Calculated properties

Compound & Space group & Theory & Result \\
\hline
Zn$_6$Gd$_2$Ge$_3$ & P-62m & r2SCAN & largest sphere-integrated spin magnetisation 7.11 Bohr magnetons; energy of the most stable non-altermagnetic spin configuration with respect to the most stable altermagnetic one -3.3 meV per magnetic atom \\
MnRh$_2$Si & P4/mmm & r2SCAN & largest sphere-integrated spin magnetisation 4.06 Bohr magnetons \\
Al$_5$Cr$_2$Ti & I4/mmm & r2SCAN & largest sphere-integrated spin magnetisation 3.00 Bohr magnetons \\
Ni$_2$GeF$_8$ & C2/m & r2SCAN+U & largest sphere-integrated spin magnetisation 1.75 Bohr magnetons \\